{"compound": "HF2⁻ etching of the Sn–O bond in Sn(OH)3–OIn(OH)2(H2O) in aqueous solution, as a cluster model of an oxide of In, Ga, Zn or Sn such as IGZO or ITO", "system": "3 additional explicit water molecules, 1 M etchant, pathway in which the metal first binds the incoming group", "method": "ωB97M-V/SMD//B3LYP-D4", "remark": "this method missed its lab check; includes the metal's uptake of water; the metal may hold too few waters; forms with a further bridge, which can be much lower, were left out", "ΔG of the reactant complex vs. separated reactants (25 °C) [kJ/mol]": -87.0, "ΔG of TS1 for Sn-F bond formation at 25 °C with respect to the separate reactants [kJ/mol]": -65.7, "Gibbs energy change at 25 °C from the separated reactants to the first intermediate (bond uncleaved, metal bearing a new group other than water) [kJ/mol]": -125.9, "free energy of the second transition state (formation of the Sn–F bond) relative to the isolated reactants at 25 °C [kJ/mol]": -86.5, "ΔG of the second intermediate vs. separated reactants (bond intact, new ligand other than H2O on the metal, 25 °C) [kJ/mol]": -147.1}
{"compound": "cleavage of the Sc–O bond of the scandium silicate cluster model Sc(OH)2(H2O)-OSi(OH)3 by OH⁻ in water", "system": "hydrolytic pathway, 1 M etchant, 3 added explicit waters", "method": "ωB97M-V/SMD//B3LYP-D4", "remark": "this method missed its lab check; includes the metal's uptake of water; the metal may hold too few waters; forms with a further bridge, which can be much lower, were left out", "ΔG of the reactant complex vs. separated reactants (25 °C) [kJ/mol]": -66.6, "Gibbs energy of the activated complex for scandium–oxygen bond rupture minus that of the isolated reactants at 25 °C [kJ/mol]": -24.5, "Gibbs free energy change from the separated reactants to the product complex at 25 °C [kJ/mol]": -57.4}
{"compound": "the aqueous oxidation of the Ge-Si bond of Ge(SiH3)(OH)2-SiH3 (a cluster model of SiGe) by H2SO5", "system": "3 further explicit waters, etchant at 1 mol/L, its parts already together, multistep oxidation", "method": "LC-ωPBE-D3(BJ)/SMD//B3LYP-D4", "remark": "this method missed its lab check", "ΔG of the reactant complex vs. separated reactants (25 °C) [kJ/mol]": 0.0}
{"compound": "the aqueous cleavage of the Zr-O bond of ZrF3-OSi(OH)3 (a cluster model of a silicate of Zr) by HCl", "system": "3 further explicit waters, etchant at 1 mol/L, its parts already together, a path on which the metal first binds the new group", "method": "r²SCAN-D4/SMD//B3LYP-D4", "remark": "this method missed its lab check; includes the metal's uptake of water; the metal may hold too few waters; forms with a further bridge, which can be much lower, were left out", "ΔG of the reactant complex vs. separated reactants (25 °C) [kJ/mol]": -66.2, "ΔG of TS1 for Zr-Cl bond formation at 25 °C with respect to the separate reactants [kJ/mol]": -25.2, "Gibbs energy change at 25 °C from the separated reactants to the first intermediate (bond uncleaved, metal bearing a new group other than water) [kJ/mol]": -53.8, "ΔG of the second intermediate vs. separated reactants (bond intact, new ligand other than H2O on the metal, 25 °C) [kJ/mol]": -61.0, "free energy at 25 °C of the third activated complex (cleavage of the Zr-O bond) with the separated reactants taken as zero [kJ/mol]": -39.0, "Gibbs free energy change from the separated reactants to the product complex at 25 °C [kJ/mol]": -62.1}